DFT results

Crystal	Symmetry	Case	Theory	Remark	Vacuum work function [eV]	lab value
CeCrS3(010) surface	Pnma, #62	7.4 Å film	PBEsol	-	4.44	-
Zn4Ga5Al2	C2/m	(001) surface, 12.1 Å film	PBEsol	-	4.36	-
MgSc4Zr	P4/mmm	(110) surface, 11.3 Å film	WC	-	2.46	-
Zr2PtSi2	Immm	(100) surface, 5.7 Å film	r2SCAN+SOC	-	4.13	-
Ti3MoC3(001) surface	Cmcm, #63	6.4 Å film	LDA	-	4.46	-
WRh2Co	-	thin (100)-oriented layer, about 8 Å thick ({0001} on the underlying hexagonal axes)	HISS	doubtful	5.05	-
RuCo4Ni(010) surface	Amm2, #38	7.5 Å film	LDA	-	4.53	-
Ru5Ir	P-62m	(10-10) surface, 12.1 Å film	HSE06	-	4.37	-
BaMg2AgGa(100) surface	I4mm, #107	4.7 Å film	HSE06	-	2.59	-
KSr2RuO5(010) surface	Immm, #71	9.1 Å film	r2SCAN	not the ground state	4.38	-
Ti6Bi2N	-	thin (0001)-oriented layer, about 14 Å thick (on the ordered crystal's own axes), with As for the outermost Bi	PBEsol	-	3.96	-
Mn3Co4Ga	I4/mmm	(100) surface, 6.0 Å film	PBEsol	-	4.83	-
Zr4IrGa(100) surface	I422, #97	6.6 Å film	HSE06	-	3.38	-
TiPt8(100) surface	I4/mmm, #139	16.6 Å film	v2-sregTM	-	5.21	-
RhPdNiAl(110) surface	F-43m, #216	6.3 Å film	PBEsol	-	4.94	-
V8Pt	-	thin (101)-oriented layer, about 11 Å thick ({310} on the underlying cubic axes)	vdW-DF2	-	4.11	-
ScNb2Si2(100) surface	P4/mbm, #127	17.1 Å film	HISS	-	3.84	-
Nb8Ge(110) surface	Fmmm, #69	8.3 Å film	HSE06	-	3.83	-
NbSi(001) surface	P213, #198	7.5 Å film	PBEsol	-	4.07	-
La3In2Ge	-	thin (10-10)-oriented layer, about 9 Å thick (on the ordered crystal's own axes), with Al for the outermost In	PBEsol	-	2.97	-
ZrVSe4(100) surface	P21, #4	11.1 Å film	r2SCAN	doubtful: the cells may differ in a second way, such as a distortion that only some of them made, so their differences needn't come from the stated change	5.60	-
NiCuAl2(11-20) surface	R3m, #160	8.2 Å film	r2SCAN+rVV10	-	4.35	-
RuAsSe(001) surface	P21/c, #14	11.3 Å film	TASK	doubtful	4.67	-
SrMgAg2Ga2	P-3m1	(11-20) surface, 9.0 Å film	mTASK	-	3.17	-
face-centered cubic Rh(001) surface	-	5.7 Å film	PBEsol	-	5.04	Rh (fcc, Fm-3m): work function = 4.8 eV (photoelectric)
CrAl	Imma	(110) surface, 3.7 Å film	r2SCAN	-	4.22	-
Zr3TiS8	-	As incorporated on the S sublattice (next to 1 Ti and 2 Zr) in a sheet, 1 in 24	r2SCAN	-	6.49	-
TiWCu(100) surface	P4/nmm, #129	4.7 Å film	PBEsol	-	3.92	-
Y2Pt4InAl	-	thin (10-10)-oriented layer, about 8 Å thick, with Ag for the outermost Pt	MS0	-	3.52	-
TiSn2TaS8	-	neutral S vacancy defect (next to 2 Sn and 1 Ti) in a sheet, 36-atom cell	HISS+SOC	-	5.79	-
CuNiO2(100) surface	C2/m, #12	9.7 Å film	TASK	doubtful	4.15	-
VCo3Ni4(100) surface	I4/mmm, #139	5.2 Å film	r2SCAN	doubtful	4.62	-